Li2PbGeSe4 (space group I-42m) / revTPSS / electron effective mass 0.34 mₑ
Cs4BeP2 (space group R-3m) / r²SCAN / electron effective mass 0.38 mₑ
BeTlSbCl6 (space group P3), 2D sheet, 2 layers / rev-vdW-DF2 / electron effective mass 2.53 mₑ
Y16Sc3Al5O36 (space group P1) / MVS / electron effective mass 0.67 mₑ
CuGeNO (space group Pmc21) / r²SCAN / electron effective mass 0.51 mₑ
ordered MoS1.5Te0.5 (space group Pmc21) / r2SCAN+rVV10 (remark: doubtful) / electron effective mass 0.63 mₑ
Cd4ZnHgTe6 (space group P1) / PBEsol / electron effective mass 0.04 mₑ
TiSnPtS6 (space group Cm), 2D sheet, 2 layers / LDA (remark: doubtful) / electron effective mass 2.25 mₑ
Hg4N2ICl (space group P63/mmc) / LDA / electron effective mass 0.25 mₑ
ordered Mg0.5Zn0.5In2SiN4 (space group Amm2) / r²SCAN / electron effective mass 0.19 mₑ
CdI2 (cadmium iodide) (space group R-3m), 2D sheet, 1 layer / HISS / electron effective mass 0.44 mₑ
ZrSSe (space group Pmn21), 2D sheet, 5 layers / LDA / electron effective mass 0.67 mₑ